First-principles data

Formula & Case & Theory & Remark & Result \\
\hline
a-GaZnO (Ga:Zn = 5:1) & Ga atom (with a share of the trapped electrons; neighbours O at 1.87, 1.88 and 1.90 Å; nearest metal Ga at 2.46 Å; 1.63 Å from the defect) at an O vacancy (charge 0; the missing O was bonded to 3 Ga; nearest metals Ga at 1.5 Å, Ga at 1.6 Å, Ga at 2.1 Å, Ga at 3.6 Å and Ga at 3.7 Å) & LAK ΔSCF on r2SCAN geometries & not checked against measurements; a learned potential made the glass & gallium 2p core-level binding energy minus its mean value in the film without defects -0.37 eV \\
a-InGaO (In:Ga = 1:2) & Ga atom (with a share of the trapped electrons; neighbours O at 1.87, 1.89 and 1.91 Å; nearest metal In at 2.67 Å; 1.78 Å from the defect) at an O vacancy (charge 0; the missing O was bonded to 1 In and 2 Ga; nearest metals In at 1.7 Å, Ga at 1.8 Å, Ga at 2.8 Å, Ga at 3.1 Å and In at 3.3 Å) & HSE06 ΔSCF on r2SCAN geometries & not checked against measurements; a learned potential made the glass; includes a lasting rearrangement of the glass & gallium 2p core-level binding energy minus its mean value in the film without defects -0.42 eV \\
amorphous In-Ga oxide (In:Ga = 1:5) & Ga atom (neighbours O at 1.87, 1.90, 2.00 and 2.12 Å; H at 1.57 Å; nearest metal Ga at 3.00 Å; 1.57 Å from the defect) at interstitial H (charge -1; as H on metal; nearest metals Ga at 1.6 Å, Ga at 2.3 Å, Ga at 2.4 Å, Ga at 2.8 Å and Ga at 3.0 Å) & r2SCAN ΔSCF & not checked against measurements; a learned potential made the glass; usually not the lowest form at this charge; without the cell's charged background, about 0.2 eV higher per unit of positive charge & gallium 2p core-level binding energy minus its mean value in the film without defects -0.46 eV \\
amorphous In-Ga-Zn-O (In:Ga:Zn = 1:4:1) & Ga atom (neighbours O at 1.82, 1.86, 1.87 and 1.91 Å; nearest metal In at 3.16 Å; 2.28 Å from the defect) at an O vacancy (charge +2; the missing O was bonded to 2 Ga and 1 Zn; nearest metals Zn at 2.0 Å, Ga at 2.3 Å, Ga at 2.6 Å, In at 3.0 Å and Ga at 3.7 Å) & r2SCAN ΔSCF & not checked against measurements; a learned potential made the glass; includes a lasting rearrangement of the glass; without the cell's charged background, about 0.2 eV higher per unit of positive charge & gallium 2p core-level binding energy minus its mean value in the film without defects -0.33 eV \\
a-GaZnO (Ga:Zn = 2:1) & Ga atom (neighbours O at 1.84, 1.85 and 1.97 Å; H at 1.56 Å; nearest metal Zn at 3.06 Å; 1.56 Å from the defect) at interstitial H (charge -1; as H on metal; nearest metals Ga at 1.6 Å, Ga at 2.0 Å, Ga at 2.5 Å, Ga at 3.1 Å and Zn at 3.4 Å) & r2SCAN ΔSCF & not checked against measurements; a learned potential made the glass; usually not the lowest form at this charge; without the cell's charged background, about 0.2 eV higher per unit of positive charge & gallium 2p core-level binding energy minus its mean value in the film without defects 0.25 eV \\
InGaZnO$_{4}$ (amorphous, quench rate = 270 K/ps) & Ga atom (neighbours O at 1.91, 1.93, 2.05, 2.10 and 2.12 Å; H at 1.76 Å; nearest metal Ga at 2.99 Å; 1.76 Å from the defect) at an O vacancy with one H 3.6 Å away (charge -1; as H on metal; the missing O was bonded to 2 In and 1 Ga; the metals nearest to the vacant site are Zn at 1.5 Å, In at 1.9 Å, Zn at 2.1 Å, Zn at 2.6 Å and Ga at 3.0 Å) & LAK ΔSCF on r2SCAN geometries & not checked against measurements; a learned potential made the glass; metals trap two of the electrons, and in HSE06 such forms are almost never as stable as charge +1; includes a lasting rearrangement of the glass; without the cell's charged background, about 0.2 eV higher per unit of positive charge & gallium 2p core-level binding energy minus its mean value in the film without defects 0.03 eV \\
pseudomorphic Al0.25Ga0.75N on GaN(0001) & Ga atom (bonded to 4 N at 1.88 to 2.34 Å; 2.0 Å from the defect's centre; 0.9 Å into the GaN from the interface at the N face (000-1) of GaN) at interstitial H (charge +1; 2.8 Å into the GaN from the interface at the N face (000-1) of GaN) in a stack & r2SCAN ΔSCF on HSE06 geometries & atoms' shifts narrowly missed their lab check; one small model of the interface; the alloy is an ordered stand-in & Ga 2p CLS vs. the mean BE in the defect-free GaN interior 1.06 eV \\
Al$_{2}$O$_{3}$ on (0001) GaN & Ga atom (bonded to 2 N at 1.92 to 1.95 Å and 2 O at 1.93 to 1.97 Å; 1.8 Å from the defect's centre; 0.9 Å into the GaN from the interface at the Ga face (0001) of GaN) at an N vacancy (charge +3; 1.5 Å into the GaN from the interface at the Ga face (0001) of GaN) in a stack & PBEsol ΔSCF on HSE06 geometries & atoms' shifts narrowly missed their lab check; one small model of the interface; the glass has partly ordered; includes a wider rearrangement of the stack; atoms move off their sites & E$_{B}$(Ga 2p, with defect) − E$_{B}$(Ga 2p, same atom without defect) 1.56 eV; Ga 2p binding-energy shift excluding final-state screening, vs. the same atom with no defect 1.51 eV; final-state component of the Ga 2p CLS vs. the same atom in the defect-free cell 0.05 eV \\
amorphous In-Ga-Zn oxide (In:Ga:Zn = 3:1:1) & Ga atom (neighbours O at 1.81, 1.82, 1.89 and 1.95 Å; nearest metal In at 3.00 Å), defect-free, quenched sample 6 & HSE06 ΔSCF on r2SCAN geometries & not checked against measurements; a learned potential made the glass & gallium 2p core-level binding energy minus its mean value in the film without defects 0.37 eV \\
amorphous In-Ga-Zn oxide (In:Ga:Zn = 2:3:1) & Ga atom (with a share of the trapped electrons; neighbours O at 1.93, 1.95 and 1.99 Å; nearest metal Zn at 2.51 Å; 1.77 Å from the defect) at an O vacancy with one H 3.9 Å away (charge -1; as H on metal; the missing O was bonded to 1 In, 2 Ga and 1 Zn; the metals nearest to the vacant site are Zn at 1.5 Å, Ga at 1.8 Å, Ga at 2.1 Å, Zn at 2.6 Å and In at 3.6 Å) & r2SCAN ΔSCF & not checked against measurements; a learned potential made the glass; metals trap two of the electrons, and in HSE06 such forms are almost never as stable as charge +1; without the cell's charged background, about 0.2 eV higher per unit of positive charge & gallium 2p core-level binding energy minus its mean value in the film without defects -0.98 eV \\